Computed values

| Formula | Symmetry | System | Method | Remark | Result | experiment |
|---|---|---|---|---|---|---|
| Cd3SSe2 | C2/m | - | DFT-r2SCAN | - | mean distance from the Cd site to its 6 nearest neighbours 2.809 Å | - |
| HfFeGa5 | P4/mmm | uniaxial [100] strain of -2.4% | PET-OMAD-S (machine-learned potential) | - | energy relative to the unstrained cell 4.253 meV/atom; uniaxial stress, positive in tension -3.849 GPa | - |
| D019 MoIr3 | - | +1.2% equibiaxial strain in (11-20) | DFT-PBEsol | - | calculated band gap 0.0 eV | - |
| HfZrTa2Ge2 | I4mm | uniaxial [110] strain of +1% | DFT-r2SCAN | - | volume 19 Å³ per atom | - |
| WMo2S4Te2 | Cm | - | PET-OMat-S+D3(BJ) (machine-learned potential) | without LO-TO splitting | top optical phonon 431 cm⁻¹ | - |
| NbTaAl2 | Cmmm | - | SCAN | - | density of states within about 0.2 eV of the Fermi level 0.437 states/eV per atom; mean Fermi velocity 5.228 10⁵ m/s | - |
| GdCuMnGe2 | I-4m2 | -3.6% biaxial strain in the (100) plane | PBEsol+U | - | calculated band gap 0.0 eV | - |
| LaLuS2 | R3m | - | DFT-r2SCAN | - | resistivity at 300 K 35 μΩ cm | - |
| H2AlCl5 | P1 | - | rVV10 | - | bulk modulus 8 GPa | - |
| HfGaAl2 | Fmmm | - | MACE-MPA-0 (machine-learned potential) | - | volume 17 Å³ per atom | - |
| BaPdGe3 | I4mm | - | optB88-vdW | - | volume 23 Å³ per atom | - |
| BaCdLa2O5 | Immm | - | OFR2 | - | hole mass (harmonic mean over directions) 1.056 m_e | - |
| wolframite-type MgWO4 | P2/c | -0.8% equibiaxial strain in (001) | DFT-r2SCAN | without LO-TO splitting | top optical phonon 929 cm⁻¹ | unstrained MgWO4 (wolframite, P2/c): highest zone-centre phonon = 916.8 cm⁻¹ (highest Raman-active mode (Ag); infrared modes not listed, Raman spectroscopy) |
| Sc2InGaN4 | P2/m | - | PET-OMat-S (machine-learned potential) | - | energy of formation -0.9 eV per atom | - |
| wurtzite AlAs | - | - | DFT-PBEsol | - | calculated band gap 1.6 eV | AlAs (F-43m): band gap = 2.17 eV (indirect, approximate) |
| Ga2AlP2As | Imm2 | - | DFT-PBEsol | - | static permittivity 13 | - |